Task: estimate the DD-PBE0 on HSE06 geometries result for N_O-Zn_Sn in rutile SnO2 (charge +2, spin 1/2, about C1 symmetry, nucleus: Sn with 6 O at 2.03 to 2.30 Å, 3.34 Å from the atom with the most spin) (remark: the isotropic part lacks core polarization).
Answer: isotropic ¹¹⁹Sn hyperfine coupling constant A_iso -45.5 MHz and anisotropic ¹¹⁹Sn hyperfine coupling constant b (A∥ = a + 2b) -2.73 MHz

Q: What does r2SCAN+rVV10 give for the etch step (*O)SiF3 + H(g) → *OH + SiF3(g) (H• breaking the last Si-O back bond, from the O side; once the site has reacted with 1 HF) on (0001)-oriented α-quartz (SiO2) with 9.7 × 10¹⁴ geminal surface hydroxyls per cm² (periodic slab with a lateral area of 1.44 nm²)?
A: The highest occupied orbital energy of the initial slab on the absolute vacuum scale is -8.18 eV, the E_LUMO (slab, before reaction, vs. vacuum) is -1.92 eV, the vacuum-aligned highest occupied level of the product slab, free of gaseous products is -8.14 eV and the lowest unoccupied energy level of the slab relative to vacuum after the reaction step and removal of any gaseous product is -1.88 eV.

Q: What does RPBE-D3//r2SCAN+rVV10 give for HCHO adsorbed on the clean m-ZrO2(-111) surface (associative (non-dissociative) adsorption at 0.75 nm⁻²) (remark: a bond of the surface opens)?
A: The E_ad (negative values indicate attraction to the surface) is -1.38 eV.

Task: estimate the PBEsol ΔSCF on r2SCAN+rVV10 geometries result for a C atom (bonded to 2 H, N and C; one of 4 alike) of intact adsorbed SiH2(NEt2)2 on Al2O3 (amorphous, 7.2 surface OH per nm²) (surface coverage 0.45 nm⁻²) (remark: its lab check passed, but had no case like this; one small patch, and a learned potential made the glass; the surface is metastable, as it has a lower form).
Answer: C 1s BE (vs. E_vac of the adsorbate-free surface, one-point calibration to experiment) 291.01 eV

Q: What does PW6B95-D3(BJ)//ωB97X-D3(BJ) give for the gas-phase protolysis Ru(CH2CHCH2)2(cod) + HI → Ru(CH2CHCH2)(cod)I + CH3CHCH2 (cod: 1,5-cyclooctadiene) (remark: the same calculation in ωB97M-V missed its lab check on activation energies)?
A: The enthalpy of the singlet transition state for step 2 of 2 relative to the separated reactants at 298 K is 19.2 kJ/mol.

Q: What does rev-vdW-DF2 give for atomic boron adsorbed on the Si–Ti-terminated (210) surface of TiSi (axes b < c < a, 1.0 B atoms/nm², most stable site) (remark: this method missed its lab check on pure metals)?
A: The B chemisorption energy (gas ref. BH3 − 3/2 H2, exothermic negative) is 0.47 eV.

Q: What does LC-ωPBE-D3(BJ)/SMD//B3LYP-D4 give for the aqueous reaction S(O)2(OH)(OOH) + Si(OH)(GeH3)3 → H2SO4 + Si(OH)(GeH3)2(OGeH3) (undissociated molecules at 1 mol/L in pure water, no explicit solvent) (remark: checked against only a few measurements)?
A: The ΔG of reaction (25 °C) is -464.9 kJ/mol.

Q: What does DFT-HSE06 give for P_C-O_i in 4H-SiC (4H polytype, charge 0, spin 1/2, on the quasi-cubic site of C, about C1 symmetry, nucleus: C with 4 Si at 1.87 to 1.89 Å, 4.44 Å from the atom with the most spin) (remark: this charge is never the stable one; probably depends on the cell's size; sensitive to the k-mesh)?
A: The A(¹³C) principal value (smallest in magnitude) is 38.2 MHz, the ¹³C hyperfine principal value A_2 (intermediate in magnitude) is 38.3 MHz, the A(¹³C) principal value (largest in magnitude) is 40.0 MHz and the part of the ¹³C hyperfine constant a_iso due to core-electron spin polarization is 0.44 MHz.

Q: What does r2SCAN ΔSCF give for the O atom (of those within 4 Å) whose 1s level changes most at an O vacancy (charge +2) in amorphous InGaZnO4 with a low mass density of 5.53 g cm⁻³ (remark: not checked against measurements; a learned potential made the glass; some sites include a lasting rearrangement of the glass)?
A: The site-to-site variation (1σ) in the O 1s core-level shift across 33 sites is 0.57 eV.

Q: What does HSE06 (relaxed in HSE06) + transition-state theory with r2SCAN prefactors give for interstitial H in amorphous In-Ga-Sn oxide (In:Ga:Sn = 4:1:1) (mean over sites) (remark: a learned potential made the glass; not checked against measurements; in r2SCAN it would probably ionise first at most sites)?
A: The log10 of the jump rate in Hz at 100 °C, lowest-barrier H hop between metal neighbours, charge state -1 is 2.1, the log10 of the jump rate in Hz at 250 °C, lowest-barrier H hop between metal neighbours, charge state -1 is 5.3 and the log10 of the jump rate in Hz at 400 °C, lowest-barrier H hop between metal neighbours, charge state -1 is 7.1.

Q: What does r2SCAN+rVV10//rev-vdW-DF2 give for Zn(C2H5)(acac)* → Zn(C2H5)* + acac* on Pt(111) (acac: acetylacetonate) (remark: the same calculation in rev-vdW-DF2 missed its lab check; a bond is so stretched that an adsorbate may be little more than its pieces; a pose with a barely broken bond is lower)?
A: The barrier height from the adsorbed reactant to the transition state is 0.91 eV.

Q: What does r2SCAN+rVV10//rev-vdW-DF2 give for the dissociation of adsorbed CH3CH(CH3)OH into adsorbed CH3CH(CH2)OH and H on CO-precovered Mo(110) (10.7 CO per nm²) (simulation cell of 1.12 nm² in the surface plane) (remark: the same calculation in rev-vdW-DF2 missed its lab check on clean surfaces' barriers; it binds differently on the clean surface)?
A: The TS energy shift, covered minus clean surface, gas-referenced is 1.00 eV.

Q: What does HISS give for one Cl atom replacing one O atom in amorphous In-Zn oxide (In:Zn atomic ratio 1:2) (at the oxygen position bound to zinc at 1.92, 1.99 and 2.08 Å and to indium at 2.10 Å before defect formation) (remark: a learned potential made the glass; not checked against measurements; one site in one model)?
A: The Fermi level, counted upwards from the conduction band minimum, at which the ion takes two electrons and parts into a neutral O vacancy and a distant ion (charge +1) is 0.33 eV.

Q: What does TASK on r2SCAN geometries give for wurtzite CdS (P6₃mc) in which I replaces 6.25% of the S atoms, a dopant density of 1.2×10²¹ cm⁻³ (neutral dopant repeated periodically, cell clamped at the dopant-free r2SCAN+rVV10 lattice, SO coupling ignored) (remark: not checked against measurements)?
A: The host-core-aligned shift of the valence band maximum (VBM) with doping is -0.025 eV, the valence-band-edge spectral weight after doping is 92 %, the percentage contribution of iodine to the valence band maximum (VBM) is 1.4 %, the shift of the conduction band minimum on doping, referenced to the host atomic cores is -0.162 eV, the spectral weight retained by the conduction band edge is 93 % and the I-projected weight of the conduction-band edge is 1.0 %.

Q: What does DFT-r2SCAN give for Ta_Hf-H_i in HfZrO4 (Pc) (total spin moment of 1 μB in the +1 charge state and 0 μB in the 0 charge state, with a metastable structure in the +1 charge state) (remark: one charge is never the lowest (negative U); one vibration describes it poorly; such values missed their lab check)?
A: The mean number of phonons emitted (Huang–Rhys factor) on relaxing in charge state +1 from the charge 0 geometry is 24, the effective phonon energy at charge +1, +1/0 configuration coordinate is 85 meV and the effective phonon energy at charge 0, +1/0 configuration coordinate is 58 meV.

Q: What does DFT-r2SCAN give for a dangling bond on a Ga atom bonded to three N, with H added, near the interface of SiO2 on GaN(1-100) (in the GaN, 0.7 Å away from interface 2) (remark: one site in one model; a lower structure may be missing; a form with H as a separate proton is probably lower; not checked against measurements)?
A: The energy gain on capture of a free H atom (positive if bound) without change of the charge state 0 is 3.32 eV and the E_b vs. free H atom (E_F = E_V of GaN, positive when bound) is 1.08 eV.

Q: What does DFT-r2SCAN give for an N atom (bonded to 4 Ti at 1.98 to 2.09 Å; 2.2 Å from the defect's centre; in the electrode's outer plane) at a Ti vacancy (in the electrode's outer plane) in a stack of amorphous HfO2 capacitor with TiN(001) electrodes (remark: one small model of the interface; the stack has a lower, rebuilt form)?
A: The Bader atomic charge Q_B(N) in the electronic ground state is -1.54 e.

Task: estimate the DFT-r2SCAN result for an In atom (bonded to 5 O; to 6 O without the defect; 3.97 Å from the defect) at an O vacancy holding one H (charge -1; as H on metal; the missing O was bonded to 2 In and 2 Ga; nearest metals In at 1.6 Å, In at 2.0 Å, Ga at 2.2 Å, Ga at 3.0 Å and Ga at 3.3 Å) in non-crystalline In-Ga oxide of metal composition In:Ga = 2:1 (remark: not checked against measurements; a learned potential made the glass; it may ionize in a larger cell; metals trap two of the electrons, and in HSE06 such forms are almost never as stable as charge +1; includes a lasting rearrangement of the glass; without the cell's charged background, about 0.2 eV higher per unit of positive charge; with the core hole its sign may differ).
Answer: initial-state In 1s core-level binding energy shift relative to the In average in the defect-free film 0.01 eV and defect-induced initial-state shift in the In 1s binding energy of the same atom 0.01 eV

Task: estimate the DFT-r2SCAN result for a Si vacancy near the Si4O5N2/Si(001) interface (0.6 Å on the Si side of interface 2, site with 2 O and 2 Si bonded neighbours) (remark: one site in one model; one charge is only metastable; includes a wider rearrangement of the stack; the carrier is trapped on other atoms nearby; its rebonding leaves an atom further out short of a bond; the same calculation in HSE06 missed its lab check).
Answer: (+2/+1) charge transition level above the Si VBM -0.25 eV

Task: estimate the r2SCAN on r2SCAN+rVV10 geometries result for one He atom in vitreous In2O3 (remark: not checked against measurements; a learned potential made the glass; in some cells a lower path may be missing).
Answer: median activation energy of permeability for 5 model cells (peak of the lowest-barrier path across the glass, gas-phase reference) 1.86 eV and activation energy for diffusion, from the most stable site to the top of the easiest path through the glass (median of 5 cells) 1.43 eV

Q: What does optB88-vdW//rev-vdW-DF2 give for the decomposition of *HCOOH to *HCO and *OH on PF3-modified Rh(111) (PF3 coverage 3.0 nm⁻²) (simulation cell of 1.01 nm² in the surface plane) (remark: the same calculation in rev-vdW-DF2 missed its lab check on clean surfaces' barriers; the barrier may be too high, as the path starts above the reactants' lowest state)?
A: The barrier height from the adsorbed reactant to the transition state is 0.59 eV and the transition-state energy relative to the separately adsorbed products is 0.53 eV.

Q: What does DFT-r2SCAN give for a Ga atom (bonded to 5 O; 4.00 Å from the defect) at interstitial H (charge +1; as a hydroxyl; nearest metals Ga at 2.4 Å, Ga at 2.4 Å, Ga at 2.8 Å, Ga at 3.0 Å and Ga at 3.1 Å) in non-crystalline Ga-Zn oxide of metal composition Ga:Zn = 5:1 (remark: such values missed their lab check; a learned potential made the glass)?
A: The ⁷¹Ga NMR quadrupolar coupling parameter C_Q is 6.0 MHz and the quadrupole asymmetry parameter η is 0.29.

Task: estimate the HSE06 ΔSCF on r2SCAN geometries result for the O atom (of those within 4 Å) whose 1s level changes most at an O vacancy (charge 0) in amorphous In-Ga-Zn oxide (In:Ga:Zn = 4:2:3) (remark: not checked against measurements; a learned potential made the glass; some sites may ionize in a larger cell; some sites include a lasting rearrangement of the glass).
Answer: avg. ΔBE(O 1s) (23 sites, vs. mean O BE of the defect-free film) -0.23 eV, O 1s BE shift vs. the defect-free film's O mean (lowest of 23 sites) -0.98 eV, maximum ΔE_B(O 1s) over 23 sites, referenced to the mean for O in the defect-free film 0.36 eV, site-to-site variation (1σ) in the O 1s core-level shift across 23 sites 0.35 eV, mean O 1s core-level binding-energy shift over the 3 sites bonded to 2 In, 1 Ga and 1 Zn (relative to the O mean in the defect-free film) -0.22 eV and ΔE_B(O 1s) averaged over the 4 sites with a first coordination shell of 3 In and 1 Zn, measured from the mean O value in the film without defects -0.14 eV

Q: What does r2SCAN+rVV10 give for (Y, V)-codoped t-HfO2 (P42/nmc) with dopants on 3.12% and 3.12% of cation sites, respectively (fully relaxed, single Hf30YVO64 SQS) (remark: the tetragonal cell is distorted, and is tetragonal only on average)?
A: The calculated density is 10.153 g/cm^3.

Q: What does RPBE//r2SCAN+rVV10 give for the ligand transfer F* + SiCl(CH3)3 → Cl* + SiF(CH3)3, which hands Cl to a top Al atom (originally bonded to 4 F and 2 O) on amorphous form of AlOF (lateral cell area of 1.39 nm²) (remark: not checked against measurements; one site of one small amorphous model; the starting site has a lower form)?
A: The energy of the deepest well located, relative to the separated reactants is -0.73 eV and the ΔE from the most strongly bound state found to the isolated products is 0.82 eV.

Task: estimate the PBEsol ΔSCF on r2SCAN+rVV10 geometries result for a C atom (in C14H17Ru; bonded to H, 2 C and Ru; one of 7 alike) of the adsorbed product of the step Ru(EtCp)2 → C14H17Ru* + H* (Ru(EtCp)2 dissociates at a C-H bond of an ethyl's CH3) on Ru(0001) with a quarter monolayer of atomic oxygen adsorbed at hcp hollows in a (2×2) arrangement (surface coverage 0.99 nm⁻²) (remark: not checked against measurements; the product may have lower forms).
Answer: core-level C 1s binding-energy shift (relative to C bonded to H, 2 C and Ru in gaseous Ru(EtCp)2, the lower in binding energy of 2 such, after adding the adsorbate-free surface's work function) -0.18 eV

Task: estimate the PBE0-D3(BJ)//ωB97X-D3(BJ) result for the gas-phase dissociative ionization e⁻ + S(NEt2)2 → S(NEt2)⁺ + NEt2 + 2 e⁻ (remark: not checked against measurements).
Answer: thermochemical onset at 0 K 9.38 eV

Task: estimate the r2SCAN+rVV10 result for the removal of one surface atom as AuF3(g) on F-adsorbed Au(100) (θ = 8.9 F/nm², initially adsorbate-free surface) (lateral cell area of 1.34 nm²) (remark: not checked against measurements; a rebuilt layer, which a real surface needn't reach; an upper bound).
Answer: energy of removal at the most favourable site found, using surface ligands where any are needed 3.83 eV

Q: What does DFT-r2SCAN give for an O atom (bonded to 1 Ga and 2 Zn at 1.80 to 1.97 Å) in amorphous In-Ga-Zn oxide (In:Ga:Zn = 1:3:2) (defect-free, quenched sample 8) (remark: such values missed their lab check; a learned potential made the glass)?
A: The nuclear quadrupole coupling constant C_Q of ¹⁷O is 4.92 MHz and the quadrupole asymmetry parameter η is 0.20.

Task: estimate the r2SCAN molecular dynamics result for the Te recoil in Sb2Te3 (tetradymite structure, PKA bonded to 6 Sb, 140-atom supercell at 0 K, r2SCAN+rVV10 lattice constants, recoil direction [0.07 -1 0.93 0.13], 47° off the nearest bond direction, impact parameter 1.9 Å to the Te atom 4.0 Å ahead).
Answer: maximum displacement of the primary knock-on atom after a recoil of 6.91 eV 2.24 Å, maximum displacement of the primary knock-on atom after a recoil of 8.29 eV 2.55 Å, maximum displacement of the primary knock-on atom after a recoil of 9.95 eV 2.85 Å, maximum displacement of the primary knock-on atom after a recoil of 11.9 eV 3.12 Å, maximum displacement of the primary knock-on atom after a recoil of 13.1 eV 3.94 Å and maximum displacement of the primary knock-on atom after a recoil of 14.3 eV 5.23 Å

Task: estimate the DFT-r2SCAN result for interstitial H next to interstitial H in ZrSiO4 (I41/amd) (charge 0, C2 symmetry).
Answer: H–H bond length at the defect 0.732 Å and net integrated spin magnetization 0 μ_B

Q: What does DFT-HSE06 give for H interstitial in amorphous In-Ge-O (In:Ge = 5:1) (structure 4, 155 atoms per cell) (remark: a learned potential made the glass; the activation energy is too high, to judge by measurements on In-Ga-Zn oxides)?
A: The percolation barrier for migration, referenced to the deepest site, charge +1 is 1.19 eV.